Computed values

According to DFT-LDA, Cu on the S site (site 1 of 3) in zirconium trisulfide (#11) (1 out of 24) (remark: doubtful) has a net spin moment of the cell of 0.021 μB and a largest spin moment on one atom of 0.003 μB.

According to DFT-LDA, Cd on the Zn site in copper zinc gallium selenide (CuZnGaSe3) (#8) (1 out of 6) has a theoretical gap between filled and empty levels of 0.019 eV.

At the BEEF-vdW level, a thin film exposing the (10-10) face of Zr2NiZn3 intermetallic (thickness ≈ 9 Å, indices referred to the ordered cell, Hg substituted for the outermost Zn) shows a density of states within about 0.2 eV of the Fermi level of 0.894 states/eV per atom, a spin polarisation near the Fermi level of 2.64 % and a largest spin moment on one atom of 0.410 μB.

According to PET-MAD-S 1.6 (machine-learned potential), calcium ruthenium carbide (CaRuC) (#129) has a shear modulus (Hill average) of 38.81 GPa, a Young's modulus (Hill average) of 98.70 GPa, an elastic constant C11 of 196.7 GPa, an elastic constant C12 of 77.73 GPa, an elastic constant C13 of 27.52 GPa and an elastic constant C33 of 78.16 GPa.

According to PET-MAD-S 1.6+D3(BJ) (machine-learned potential), Hf2SnS5Se (#8) has a shear modulus (Hill average) of 21.42 GPa, a Young's modulus (Hill average) of 53.24 GPa, a highest zone-centre vibration of the computed cell of 332.1 cm⁻¹, an energy of mixing from Hf3S5Se and Sn3S5Se in the Cm structure of 9.056 meV/atom and a Poisson's ratio (Hill average) of 0.242.

According to HSE06 hybrid DFT, a (110)-oriented ordered Hf0.5Ti0.5Se2 surface (#74) (slab thickness = 10.3 Å) has an ionization energy of 6.05 eV.

At the HSE06 hybrid DFT level, Fe2Pd6Ag intermetallic (#12) shows a theoretical band gap of 0.00 eV.

At the GGA-PBEsol level, scandium bismuth indium oxide (ScBi2InO6) (#146) shows a shear modulus (Hill average) of 41.97 GPa, a Young's modulus (Hill average) of 111.3 GPa, an elastic constant C11 of 198.5 GPa and an elastic constant C12 of 118.9 GPa.

According to HSE06 hybrid DFT, a (100)-oriented beryllium diphosphide surface (#14) (slab thickness = 7.9 Å) has a theoretical band gap of 1.80 eV.

At the r2SCAN meta-GGA level, Mo on the W site in hafnium tungsten oxide (HfW4O12) (#139) (1 out of 16) (remark: doubtful) shows a substitution energy of 0.20 eV.

According to r2SCAN meta-GGA, the (101) surface plane of BaPt2Al2 intermetallic (#139) (slab thickness = 8.0 Å) has a work function of 4.05 eV.

According to r2SCAN meta-GGA, Ta6WC7 (C2/m) has a lattice constant a of 9.952 Å, a lattice constant b of 4.441 Å and a lattice constant c of 7.039 Å.